Task: estimate the r²SCAN on HSE06 geometries result for a carbon atom occupying an oxygen lattice site in monoclinic zirconium oxide [P21/c] (charge -1, spin 1/2, on the O site with 4 Zr at a mean 2.21 Å, about C1 symmetry, nucleus: O with 4 Zr at 2.14 to 2.32 Å, 2.69 Å from the atom with the most spin) (remark: this charge is never the stable one).
Answer: quadrupole coupling eQVzz/h of ¹⁷O -0.85 MHz and net spin on the atom (in its Voronoi cell) 0.037 electrons

Q: What does r²SCAN with semicore states give for a Ga atom (bonded to 4 O at 1.84 to 1.91 Å) in a-InGaZnO4 at a low density of 4.75 g/cm³ (pristine, quenched model 3) (remark: such values missed their lab check; a learned potential made the glass)?
A: The quadrupole coupling C_Q of ⁷¹Ga is 23.2 MHz.

Q: What does RPBE//r²SCAN+rVV10 give for the reaction thiophene → C4H3S* + H* (by C-H scission, on the surface's metal atoms) on bare TiN(100) slab (in-plane cell area 1.16 nm²) (remark: r2SCAN+rVV10 missed its lab check on barriers)?
A: The activation barrier (from the adsorbed state) is 1.55 eV and the transition-state energy (relative to the separated reactants) is 1.92 eV.

Task: estimate the RPBE//r²SCAN+rVV10 result for the reaction SiCl2(g) + Cl* → SiCl3* (insertion in a surface bond) at a surface Si atom on Cl-terminated Si(001)-(2×1) with one subsurface P atom directly below the reaction site (in-plane supercell area 2.36 nm²) (remark: not checked against measurements).
Answer: activation barrier (from the start of the path) 0.68 eV, transition-state energy (relative to the separated reactants) 0.84 eV, reverse barrier 1.09 eV and overall barrier (largest rise from any state to a later one) 1.00 eV

Q: What does HSE06 on r²SCAN+rVV10 geometries give for t-phase ZrO2 (P42/nmc) with 18.8% Sb (cation-site basis) and 4.69% compensating O vacancies (O-site basis) (fully relaxed Zr26Sb6O61 supercell, one special quasi-random structure) (remark: not checked against measurements; the tetragonal cell is distorted, and is tetragonal only on average)?
A: The theoretical band gap (counting any defect levels) is 3.99 eV.

Task: estimate the ωB97M-V/C-PCM//B3LYP-D4 result for the aqueous cleavage of the Si-O bond of Si-OH at a corner of the cube Si8O12, whose other corners bear H (a cluster model of SiO2) by HF (3 additional explicit water molecules, 1 M etchant, associative mechanism) (remark: this method missed its lab check; the change with temperature is unreliable).
Answer: log10 of the Eyring rate per bond in s⁻¹ (80 °C, 1 mol/L of etchant) 4.3

Q: What does r²SCAN + Boltzmann transport with electron-phonon scattering give for LiTl [Pm-3m] (remark: this method missed its lab check; the phonons aren't converged)?
A: The phonon-limited resistivity at 295 K is 12.0 μΩ cm and the electron mean free path at 295 K, as ρλ over the phonon-limited resistivity is 7.21 nm.

Task: estimate the optB86b-vdW result for a 5-layer stack of WSe2 in AbA CaC AbA BcB CaC stacking (stacking written from the bottom layer up, anion sites capitalized) (remark: not checked against measurements).
Answer: mean electrostatic potential at layer 2's atoms minus layer 1's (from the bottom) 57.2 mV, mean electrostatic potential at layer 3's atoms minus layer 2's (from the bottom) -49.4 mV, mean electrostatic potential at layer 4's atoms minus layer 3's (from the bottom) -51.0 mV and mean electrostatic potential at layer 5's atoms minus layer 4's (from the bottom) -58.6 mV

Q: What does r²SCAN-D4//ωB97X-D3(BJ) give for the gas-phase dissociative electron attachment e⁻ + BMe2(NHMe) → BMe2⁻ + NHMe (remark: not checked against measurements)?
A: The thermochemical threshold energy at 0 K is 5.36 eV.

Q: What does r²SCAN + transition-state theory with r²SCAN vibrations give for the Cu vacancy on Al-terminated C2/m CuAl(11-1) (reconstructed within the 1×1 surface cell to the lowest energy found, bulk cell angle β = 125°) (remark: this method missed its lab check on pure metals' adatoms; its lowest form is Al vacancy plus Al on Cu's site; a lower path may exist; this form of the face wouldn't be stable in equilibrium)?
A: The log10 of the defect's own diffusion coefficient in cm²/s at 300 °C (across [1-10]) is -18.7.

Task: estimate the LAK on r²SCAN geometries result for an O atom (bonded to 1 In, 1 Ga and 2 Zn at 1.92 to 2.22 Å) in amorphous In-Ga-Zn oxide (In:Ga:Zn = 3:1:2) (defect-free, quenched sample 6) (remark: such values missed their lab check; a learned potential made the glass).
Answer: quadrupole coupling C_Q of ¹⁷O 2.97 MHz

Q: What does ωB97X-D3(BJ) give for gaseous CuH (name: copper monohydride)?
A: The zero-point energy is 0.116 eV and the harmonic wavenumber is 1871 cm-1.